Simulation summary

Hf4PdGa (space group I422, No. 97) was studied in DFT (r2SCAN), where its wavelength of the reflectance dip equals 450 nm and its R at the reflectance dip equals 46 %.
Ba2Zn4In3Al (space group P-4m2, No. 115) was studied in DFT (r2SCAN), where its wavelength of the reflectance dip equals 490 nm and its R at the reflectance dip equals 53 %.
CrB-type vanadium monoboride (space group Cmcm, No. 63) was studied in DFT (r2SCAN), where its wavelength of the reflectance dip equals 520 nm and its R at the reflectance dip equals 46 %.
Within DFT (r2SCAN), Ca2AuZn4Si3 (space group P-4m2, No. 115) is found to have a wavelength of the reflectance dip of 610 nm and a R at the reflectance dip of 42 %.
Ba2Pd (space group P63mc, No. 186) was studied in r2SCAN+rVV10, where its wavelength of the reflectance dip equals 460 nm and its R at the reflectance dip equals 33 %.
Ti3PtN (space group Pm-3m) was studied in DFT (r2SCAN), where its wavelength of the reflectance dip equals 430 nm and its R at the reflectance dip equals 42 %.
Within r2SCAN+rVV10, La5AsTe4 (space group I4/mmm) is found to have a wavelength of the reflectance dip of 700 nm and a R at the reflectance dip of 14 %.
Mg7Rh3 (space group C2/m, No. 12) was studied in DFT (r2SCAN), where its wavelength of the reflectance dip equals 420 nm and its R at the reflectance dip equals 48 %.
Within DFT (r2SCAN), Nb3S4 (space group P63/m, No. 176) is found to have a wavelength of the reflectance dip of 620 nm and a R at the reflectance dip of 39 %.
Within DFT (r2SCAN), ScNbP (space group Pnma, No. 62) is found to have a wavelength of the reflectance dip of 410 nm and a R at the reflectance dip of 42 %.
Within DFT (r2SCAN), Ca3MgZn4 (space group P4/mmm) is found to have a wavelength of the reflectance dip of 540 nm and a R at the reflectance dip of 60 %.
BaAu4Sn (space group Cmcm, No. 63) was studied in DFT (r2SCAN), where its wavelength of the reflectance dip equals 460 nm and its R at the reflectance dip equals 48 %.
Within DFT (r2SCAN), BaPdAg2In4 (space group R-3m, No. 166) is found to have a wavelength of the reflectance dip of 720 nm and a R at the reflectance dip of 58 %.
Within DFT (r2SCAN), Ba2Rh2Cu (space group Immm, No. 71) is found to have a wavelength of the reflectance dip of 450 nm and a R at the reflectance dip of 46 %.
Within DFT (r2SCAN), SrCaRhP (space group Amm2, No. 38) is found to have a wavelength of the reflectance dip of 540 nm and a R at the reflectance dip of 42 %.
Sc2Zn4Al3 (space group Cmce, No. 64) was studied in DFT (r2SCAN), where its wavelength of the reflectance dip equals 400 nm and its R at the reflectance dip equals 53 %.
HfCu4Zn5 (space group P4/mmm, No. 123) was studied in DFT (r2SCAN), where its wavelength of the reflectance dip equals 420 nm and its R at the reflectance dip equals 41 %.
Sc2Hf2Sn2C (space group I4/mmm, No. 139) was studied in DFT (r2SCAN), where its wavelength of the reflectance dip equals 610 nm and its R at the reflectance dip equals 44 %.
Within DFT (r2SCAN), YPdTl (space group P-62m, No. 189) is found to have a wavelength of the reflectance dip of 460 nm and a R at the reflectance dip of 46 %.
Within DFT (r2SCAN), Sc4AsPTe2 (space group P2/m) is found to have a wavelength of the reflectance dip of 470 nm and a R at the reflectance dip of 31 %.
BaPtCu (space group P-6m2, No. 187) was studied in DFT (r2SCAN), where its wavelength of the reflectance dip equals 690 nm and its R at the reflectance dip equals 38 %.
Na2Cu2S3 (space group C2/m) was studied in DFT (r2SCAN), where its wavelength of the reflectance dip equals 400 nm and its R at the reflectance dip equals 12 %.
Within DFT (r2SCAN), Mg4ZrNb3N8 (space group R-3m) is found to have a wavelength of the reflectance dip of 670 nm and a R at the reflectance dip of 7 %.
Within DFT (r2SCAN), NbFe4Ga (space group F-43m) is found to have a wavelength of the reflectance dip of 620 nm and a R at the reflectance dip of 53 %.